We ran PBEsol on HSE06 geometries on the (N_C–N_C) defect complex in C [Fd-3m] (charge +1, spin 1/2, about D3d symmetry, nucleus: C with 4 C at 1.54 Å, 4.85 Å from the atom with the most spin, mean of 6 alike) and found that its ¹³C Fermi contact term a is 1.78 MHz, its b(¹³C) (where A∥ = a + 2b) is 0.21 MHz and its Voronoi atomic spin population ρ is 0.002 electrons. When the (Sc_Si–Al_Si) defect complex in 4H-SiC (4H polytype, charge -1, spin 1/2, on the hexagonal site of Si and the quasi-cubic site of Si, about Cs symmetry, nucleus: C with 4 Si at 1.87 to 1.91 Å, 2.81 Å from the atom with the most spin, mean of 2 alike) is calculated with r2SCAN on HSE06 geometries (remark: in a test radical the isotropic part was over 25% off the all-electron value), the ¹³C Fermi contact term a is 19.8 MHz and the b(¹³C) (where A∥ = a + 2b) is 6.51 MHz.